DFT results

Calculations on triclinic AuAg2K3As2 [P1] with GGA-PBEsol yield a formation energy from the elements of -0.38 eV atom⁻¹.

With GGA-PBEsol, we obtain for Sc2Cr2CSi2 [C2/m] a formation energy from the elements of -0.62 eV atom⁻¹.

Calculations on Nb4Mn4Ni4Zn3Ga [P-43m] with MACE-MPA-0 (machine-learned potential) yield a formation energy from the elements of -0.10 eV atom⁻¹.

With OFR2, we obtain for tetragonal Ni3RuY4 [I4/mmm] (I4/mmm ordered phase, 42% dissimilar pairs) (remark: doubtful: it includes the strain energy of another functional's geometry) a formation energy from the elements of -0.34 eV atom⁻¹.

With r²SCAN, we obtain for monoclinic Ag2Ni2CoRh [Cm] (remark: doubtful: it relaxed to a cell whose proportions differ from the given one's by over 8%) a formation energy from the elements of 0.20 eV atom⁻¹.

With r²SCAN, we obtain for hexagonal AuBaP [P-6m2] a formation energy from the elements of -1.04 eV atom⁻¹.

Calculations on trigonal BiSeBr [P3m1] with RPA@r2SCAN yield a formation energy from the elements of -0.63 eV atom⁻¹.

With HSE, we obtain for rhombohedral AlZnCoBa [R3m] (remark: doubtful: it includes the strain energy of another functional's geometry) a formation energy from the elements of 0.06 eV atom⁻¹.